First-principles data

When perovskite-structured KTaO3 (Amm2 phase, (001) film biaxially strained by +3%, pseudocubic setting with a ≤ b) is calculated with DFT (LDA) (remark: the same calculation in r2SCAN+rVV10 missed its lab check; the cell is polar, so this may be a frozen ferroelectric's response; r2SCAN+rVV10 missed a lab check of how strain shifts anatase's soft mode; the soft mode is very sensitive to the pseudopotentials), the soft-mode frequency along a is 204 cm-1, the soft-mode frequency along b is 204 cm-1, the soft-mode frequency along c is 232 cm-1, the soft-mode share of the ionic permittivity along a is 0.42, the soft-mode share of the ionic permittivity along b is 0.42 and the soft-mode share of the ionic permittivity along c is 0.87. We ran r2SCAN on r2SCAN+rVV10 geometries on 2H-stacked MoSe2 (P63/mmc) in which phosphorus substitutes for 1.56% of the selenium atoms (impurity density 5.0×10²⁰ cm⁻³) (layered bulk, periodic dopants (q = 0), undoped r2SCAN+rVV10 cell, w/o SOC) (remark: the same calculation in HSE06 missed its lab check; the mass is rough, as the band is strongly mixed; the sampled k-points may miss some valleys) and found that its optical effective mass of the holes is 1.19 m_e and its unscreened plasma energy is 0.764 eV.